PBE0-D3(BJ)//ωB97X-D3(BJ) gives gaseous Ni(SiClF2)Cl an E(triplet) − E(singlet) of 5.6 kJ mol⁻¹.
PBE0-D3(BJ)//ωB97X-D3(BJ) gives gaseous Ni(NH2NH)(EtCp) an E(triplet) − E(singlet) of 13.9 kJ mol⁻¹.
PBE0-D3(BJ)//ωB97X-V predicts that gaseous Ni(NH2)2Cl2 (remark: spin-contaminated; a species has a lower, rearranged form) has an E(triplet) − E(singlet) of 4.5 kJ mol⁻¹ and an energy of the quintet relative to the singlet of 28.7 kJ/mol.
r2SCAN-D4//ωB97X-D3(BJ) predicts that gaseous IrH(acac)Cl (acac: acetylacetonate) has an E(triplet) − E(singlet) of 11.4 kJ mol⁻¹.
PBE0-D3(BJ)//ωB97X-D3(BJ) gives gaseous Mo(N(CH3)2)3(HCOO) an E(triplet) − E(singlet) of 3.4 kJ mol⁻¹.
PBE0-D3(BJ)//ωB97X-D3(BJ) gives gaseous RuOCl2(CO)2 (remark: spin-contaminated; a ground state's spin is unsure) an E(triplet) − E(singlet) of -2.6 kJ mol⁻¹.